Calculations on lithium strontium aluminum fluoride (LiSAF) with hybrid DFT (HSE06) yield a magnetic moment of 0.00 μ_B/atom.

Calculations on MnZnAs in P4/nmm with DFT (r2SCAN) yield a site magnetic moment (max.) of 3.76 μ_B, a saturation magnetisation μ_0M_s of 0.00 T, a magnitude of the spin polarisation of the Fermi-level density of states of 0.0 % and an E(lowest non-FM order) − E(FM) of -4.7 meV per magnetic atom.

With DFT (r2SCAN), we obtain for CoNi8In5 in #38 a density of 8.99 g cm⁻³, a formation energy with respect to competing phases of 73 meV/atom, a cohesive energy of 3.94 eV/atom and a D(E_F) of 0.46 per eV per atom.

With DFT (r2SCAN), we obtain for NaBa2O in #67 a density of 2.87 g cm⁻³, a formation energy with respect to competing phases of -32 meV/atom, a cohesive energy of 3.42 eV/atom and a D(E_F) of 0.50 per eV per atom.

Calculations on KMnF4 in R-3 (transition: Curie) with r2SCAN fit to orders, mean field yield a Curie temperature T_C in the mean-field approximation (energy-mapping method) of 149 K.

With DFT (r2SCAN), we obtain for Mg2VN3 in #36 a density of 3.27 g cm⁻³, a formation energy with respect to competing phases of -120 meV/atom and a cohesive energy of 4.90 eV/atom.

Calculations on NaCaBe2F7 in #33 with r2SCAN0 yield a mean atomic volume of 12.2 Å3/atom.

With the learned potential PET-MAD, at its own relaxed structure and not DFT's, we obtain for YCuZr2O6 in #166 a MLIP-relaxed volume of 12.88 Å3/atom, a ΔE_f (MLIP-only relaxation) of -3.240 eV/atom and an energy above hull (E_hull) from relaxation with only a machine learning interatomic potential of 77 meV/atom.